Calculated properties

Within DFT (r2SCAN), LiCuIn2Se4 (I-4) is found to have a formation energy of -0.80 eV per atom. Na5TlO3 (P3m1) was studied in hybrid DFT (HSE06), where its formation energy equals -1.06 eV per atom. Rb2MgHfS4 (I-42m) was studied in r2SCAN+rVV10, where its formation energy equals -1.63 eV per atom. Gd4Ir7Si6 (Im-3m, No. 229) was studied in DFT-PBE, where its formation energy equals -0.97 eV per atom. Within r2SCAN+rVV10, RbRuBr3 (Pm-3m, No. 221) is found to have a formation energy of -0.78 eV per atom. Within rev-vdW-DF2, PbSnTe2 (R-3m, No. 166) is found to have a formation energy of -0.34 eV per atom. Cr2CCl2 (P-3m1) was studied in HSE06+D3, where its formation energy equals -0.80 eV per atom. CsTlWO4 (P3m1, No. 156) was studied in HSEsol, where its formation energy equals -1.90 eV per atom. Nd5AgSe8 (I-4, No. 82) was studied in DFT (r2SCAN), where its formation energy equals -1.97 eV per atom. Within vdW-DF-cx, CaPb2I6 (R-3) is found to have a formation energy of -0.96 eV per atom. Cs2BaS2 (Ibam, No. 72) was studied in r2SCAN+rVV10, where its formation energy equals -1.60 eV per atom. Within DFT (r2SCAN), Mg2Ni3FeO8 (R3m, No. 160) is found to have a formation energy of -1.73 eV per atom. Sr2GaTaO6 (R-3, No. 148) was studied in hybrid DFT (HSE06), where its formation energy equals -2.86 eV per atom. Within DFT (r2SCAN), Ca6YIr2 (C2/c, No. 15) is found to have a formation energy of -0.37 eV per atom. Within DFT (r2SCAN), CsNi3O6 (R-3, No. 148) is found to have a formation energy of -1.18 eV per atom. RbLiMgI4 (I222, No. 23) was studied in DFT (r2SCAN), where its formation energy equals -1.42 eV per atom. cooperite (PtS) was studied in HSEsol, where its formation energy equals -0.65 eV per atom. In the lab, it shows a formation enthalpy of -81.6 kJ/mol (cooperite). MgCdBe2Te4 (I-42m, No. 121) was studied in r2SCAN+rVV10, where its formation energy equals -0.56 eV per atom. AgAu2SI (P21) was studied in r2SCAN+rVV10, where its formation energy equals -0.10 eV per atom. BeV2O6 (I4/mmm) was studied in r2SCAN+U, where its formation energy equals -2.45 eV per atom. HgWF6 (R-3) (no spin) was studied in r2SCAN+rVV10, where its formation energy equals -2.47 eV per atom. Within DFT (r2SCAN), LaNi4Al (Cmmm, No. 65) is found to have a formation energy of -0.42 eV per atom. When LaNi4Al (P6/mmm) is measured, the formation enthalpy is -0.4263 eV/atom (298 K). TaCo3 (R-3m) was studied in DFT (r2SCAN), where its formation energy equals -0.08 eV per atom. Within DFT (r2SCAN), BaNiGe (Pnma) is found to have a formation energy of -0.55 eV per atom.